DFT results

Within r2SCAN, an O atom (neighbours Ga at 1.86 Å (which has 3 O), Zn at 1.88 Å (4 O), In at 2.23 Å (6 O), Zn at 2.31 Å (5 O); 2.87 Å from the defect) at interstitial H (charge -1; as H on metal; nearest metals Ga at 1.6 Å, Zn at 2.4 Å, Ga at 3.3 Å, Zn at 3.4 Å and Zn at 3.5 Å) in amorphous InGaZnO4 of low density (4.75 g/cm³) (remark: such values missed their lab check; a learned potential made the glass; usually not the lowest form at this charge) is found to have a quadrupole coupling C_Q of ¹⁷O of 3.73 MHz and a field-gradient asymmetry η of 0.34.